Simulation summary

MnCr2CuN (P4/mmm); DFT (PBEsol); ΔEf -0.16 eV per atom
Hf2TiS3 (P-62c); PET-OMAD-S (machine-learned potential); ΔEf -1.64 eV per atom
ZnIn4As4S (R3m); GAM; ΔEf -0.18 eV per atom
Pd2Cd3 (P-3m1); PET-OMat-S (machine-learned potential); ΔEf -0.31 eV per atom
Sn2GeSi (Pmm2); rMS-RPBEl; ΔEf 0.14 eV per atom
Sc2RhAu (P4/mmm); r²SCAN+rVV10; ΔEf -0.95 eV per atom
ZrTi2GeO8 (I-4); DFT (PBEsol) (remark: doubtful: two programs disagree under PBEsol); ΔEf -2.81 eV per atom
CaSnO2S (P4mm); DFT (PBEsol); ΔEf -1.94 eV per atom
Cd3Al3Sb2AsSe3 (Cm); rSCAN (remark: doubtful: it includes the strain energy of another functional's geometry); ΔEf -0.59 eV per atom
In2Ga2NAs3 (P3m1); HSE06 hybrid DFT; ΔEf -0.02 eV per atom
BaPt3Cu2 (P6/mmm); r2SCAN meta-GGA; ΔEf -0.57 eV per atom
TiNbS3Se (Cm); r²SCAN+rVV10; ΔEf -1.35 eV per atom
Li2IBr (I-42d); vdW-DF-cx; ΔEf -1.67 eV per atom
Hf3S2Se2Te2 (P3m1); r²SCAN+rVV10; ΔEf -1.45 eV per atom
NbMo4Pt2Rh (P-4m2); SOGGA11; ΔEf -0.30 eV per atom
IrNiGe4 (P4/mmm); HSE06 hybrid DFT; ΔEf -0.24 eV per atom
Ti3NiN (Cmcm); optPBE-vdW; ΔEf -1.03 eV per atom
WAl2Cu (P4/mmm); HSE06 hybrid DFT (remark: doubtful: it includes the strain energy of another functional's geometry); ΔEf 0.01 eV per atom
V2Ru2PtAu3 (Fmmm); r2SCAN meta-GGA (remark: doubtful); ΔEf -0.06 eV per atom
MoVS3Se (P3m1); r²SCAN+D3(BJ); ΔEf -1.01 eV per atom
MgSb4O8 (P-1); OFR2 (remark: doubtful: it includes the strain energy of another functional's geometry); ΔEf -1.42 eV per atom
Sc3CuO6 (P-1); r2SCAN meta-GGA; ΔEf -3.03 eV per atom
Ag3Si (Cmmm); MACE-MPA-0 (machine-learned potential); ΔEf 0.18 eV per atom
HfMoC2 (P63/mmc); r²SCAN+SOC; ΔEf -0.69 eV per atom
Pt2CuIn (Fm-3m); PET-MAD-S 1.6 (machine-learned potential); ΔEf -0.38 eV per atom
Hg3SbS4 (P-43m); LDA+SOC (remark: doubtful: it includes the strain energy of another functional's geometry); ΔEf -0.05 eV per atom
K2AgSbO4 (I-4); DFT (PBEsol); ΔEf -1.23 eV per atom
RbLaTl2I6 (R3); SCAN (remark: doubtful: it includes the strain energy of another functional's geometry); ΔEf -1.44 eV per atom
P3Cl (Cmc21); vdW-DF3-opt2 (remark: doubtful); ΔEf 0.01 eV per atom
BaCa8As5P (P1); DFT (PBEsol); ΔEf -1.14 eV per atom
AuAlTe2 (R-3m); MS-PBEl; ΔEf -0.25 eV per atom
Ba2H3Br (P-3m1); HSE06 hybrid DFT; ΔEf -1.11 eV per atom